First-principles data

With r2SCAN+rVV10//rev-vdW-DF2, we obtain for MoO₂(a) → MoO(a) + O(a) on the Mo(110) surface with a preadsorbed oxygen density of 10.7 atoms/nm² (A = 1.12 nm²) (remark: the same calculation in rev-vdW-DF2 missed its lab check on clean surfaces' barriers; the layer has a lower arrangement that the search missed; the barrier may be too high, as the path starts above the reactants' lowest state; the saddle has no imaginary mode on a rigid slab; the layer rearranges into a higher form than its reference, and a lower one may exist; the barrier may be too low, as DFT didn't follow the whole path; the clean surface's value is doubtful) a transition-state energy relative to that on the clean surface, both referenced to the gas phase of 2.97 eV.

Calculations on hydrogen incorporated on the oxygen sublattice (H_{O}) in monoclinic zirconia in P2₁/c, No. 14 (three-coordinate oxygen site, charge state +1, defect density 1 × 10^20 cm^-3, at 300 K, within the RTA, without electron-phonon scattering) with PBEsol (partly with r2SCAN force constants) + T-matrix and Boltzmann transport (remark: the same calculation in r2SCAN missed its lab check on dopants that give free carriers; the defect's scattering is probably a little low; the host's anharmonic force constants fit less well than usual) yield a phonon frequency f_50 at 50% of the accumulated κ_ph of 2.8 THz and a phonon mean free path (MFP) at which cumulative κ reaches 50% of the total of 27 nm.

With DFT-PBEsol, we obtain for the band of the rock of CH3 bonded to Si (mixed with the antisymmetric Si-C stretch of CH3 bonded to Si; the 2nd highest in wavenumber of 3 such; 2 modes per cell) at the reacting site after the step SiMe3(NMe2) → SiMe3* + NMe2* on pristine Si(100) in the p(2×2) asymmetric-dimer structure (simulation cell of 1.2 nm²) (remark: not checked against measurements; the product may have lower forms) an IR intensity per cell with the field normal to the surface of 1.7 km/mol.

With HSE06 on r2SCAN+rVV10 geometries, we obtain for a Pbcn HfO₂ (001) slab in vacuum (4 cation layers) (4.9 x 5.7 x 5.2 Å reference cell for hkl, uncovered surfaces) (remark: not checked against measurements; the k-mesh can miss a band edge) an electron affinity from the bulk CBM, averaged over both surfaces of 1.95 eV.

Calculations on epsilon-AuSn₂ (r2SCAN-optimized geometry with lattice parameters a < b < c) with LAK yield a G/A (ballistic) across (001) of 0.214 ×10¹⁵ S/m², a G/A (ballistic) across (100) of 0.271 ×10¹⁵ S/m², a G/A (ballistic) across (010) of 0.265 ×10¹⁵ S/m², a G/A (ballistic) across (110) of 0.271 ×10¹⁵ S/m², a G/A (ballistic) across (101) of 0.264 ×10¹⁵ S/m² and a G/A (ballistic) across (011) of 0.254 ×10¹⁵ S/m².

Calculations on the removal of one surface atom as AlF3(g) on AlN(0001), with NH2 on three in four of the top Al atoms and NH3 on the rest, after replacing 3.0 NH2 per nm² by F (1.00 nm² cell) with HSE06//r2SCAN+rVV10 (remark: not checked against measurements; an upper bound; the polar slab has an unscreened field) yield an E_removal (easiest site found, any ligands from the surface) of 8.05 eV.

With DD-PBE0 on HSE06 geometries, we obtain for zinc incorporated on the indium sublattice (Zn_{In}) in bixbyite indium oxide in Ia-3, No. 206 (charge +1, spin 1, on the In site with 6 O at a mean 2.19 Å, about C2 symmetry, nucleus: In with 6 O at 2.13 to 2.29 Å, 4.79 Å from the atom with the most spin, mean of 2 alike) (remark: a lower, rearranged state exists) a net spin within the atom's Voronoi cell of 0.000 electrons.

Calculations on the reaction [C5H14NSi]* + HfCl4 → Cl* + [C5H14NSi]HfCl3* at a full inhibitor layer of (dimethylamino)trimethylsilane (bound by SiMe3(NMe2) → SiC5H14N* + ½ H2; 2.0 per nm²) on bare W(110) (1.48 nm² cell) with r2SCAN+rVV10 (remark: not checked against measurements; the top may be a constrained point on the way into the layer) yield an E_TS relative to the separated reactants of 0.10 eV.

Calculations on SiH4 adsorbed on methylated a-SiO₂ slab modeling SiOCH, bearing 2.8 Si-CH₃ groups and 1.4 OH groups per nm² (supercell area of 1.45 nm²) with r2SCAN+rVV10 (remark: one patch of a glass that a learned potential made; the slab may have a lower form) yield a shortest distance from the molecule's Si to the surface's O of 3.48 angstrom and a Bader charge of the adsorbate of 0.01 e.

With r2SCAN-D4//ωB97X-D3(BJ), we obtain for O⁻ production by DEA to gas-phase WOF₂ with WF₂ as the neutral fragment (remark: not checked against measurements; a ground state's spin is unsure) a thermodynamic threshold energy at 0 K of 6.43 eV.

Calculations on polar o-Hf₀.₅Zr₀.₅O₂ with 6.25% of the cations replaced by Y and 1.56% of the O sites left vacant as compensation (at zero stress, single quasirandom Hf₁₅Zr₁₅Y₂O₆₃ supercell without domain walls, tensor axes: 1 long axis, 3 along P (P = 0 in fluorite)) with DFT-r2SCAN (remark: not checked against measurements) yield a piezoelectric strain constant d33 of -1.7 pm/V, a piezoelectric strain constant d31 of -2.8 pm/V, a piezoelectric strain constant d32 of -2.5 pm/V, a piezoelectric strain constant d15 of -3.1 pm/V, a piezoelectric strain constant d24 of 7.6 pm/V and a d33,f with in-plane substrate clamping, along c of -3.29 pm/V.

With r2SCAN with HSE06 band edges, we obtain for tin incorporated on the lanthanum sublattice (Sn_{La}) in hexagonal lanthanum oxide in P-3m1, No. 164 (each chemical potential set to the energy per atom of the pure element) (remark: not checked against measurements) a formation energy (E_F = E_g/2) of 5.66 eV and a defect charge state q (E_F at midgap) of 1 e.

Calculations on the aqueous cleavage of the Si-H bond of Si(SiH3)2F-H (a cluster model of silicon) by OH⁻ (3 further explicit waters, etchant at 1 mol/L, associative path) with DLPNO-CCSD(T)/CBS//B3LYP-D4 plus ωB97M-V/SMD solvation (remark: this method missed its lab check) yield a G_rel of the reactant complex (RC) at 25 °C, with the infinitely separated reactants set to zero of 41.3 kJ/mol, a free energy ΔG of the reaction intermediate referenced to infinitely separated reactants (adduct, 25 °C) of -12.4 kJ/mol, a Gibbs energy ΔG of the second TS (silicon–hydrogen bond cleavage and 2 hydrogen transfers) relative to the separate reactants at 25 °C of 41.3 kJ/mol and a Gibbs free energy change from the separated reactants to the product complex at 25 °C of -94.1 kJ/mol.

Calculations on rhodium incorporated on the silicon sublattice (Rh_{Si}) in 4H-silicon carbide (hexagonal Si site, spin moment 2 μB in charge state -1 and 3 μB in charge state -2) with DFT-HSE06 yield a (2-/-) thermodynamic transition level above the valence band edge of 2.65 eV and a (2-/-) thermodynamic transition level below the conduction band edge of 0.49 eV.

Calculations on chlorine incorporated on the phosphorus sublattice (Cl_{P}) in indium phosphide (defects of charge +2 at 1 × 10²⁰ cm⁻³, no scattering by free electrons or holes) with PBEsol (partly with r2SCAN force constants) + T-matrix and Boltzmann transport (remark: the same calculation in r2SCAN missed its lab check on dopants that give free carriers; the defect's scattering is probably a little low) yield a drop in κ_lat at T = 300 K of 64 % and a defect contribution to the thermal resistivity at 300 K of 34 m K/kW.

Calculations on the recoil ejection of SiF from the surface of structurally rearranged model of a-Si₃N₄ with F and NH species (center-of-mass impulse on SiF along the outward normal, with its Si atom 1.49 Å below the highest atom and 3 Si-N bonds to the substrate, cell area 1.16 nm², T = 0 K) with DFT-r2SCAN (remark: a learned potential made the glass) yield a mean length of its Si-N bonds to the surface (before the kick) of 1.75 Å, a Si-F bond length within the group (before the kick) of 1.59 Å, a sum of Bader charges over the group's atoms prior to recoil of 2.27 e, a q(Si) of the kicked atom (Bader partitioning, before recoil) of 3.11 e and an average Bader charge on the bonded N neighbours prior to recoil of -2.29 e.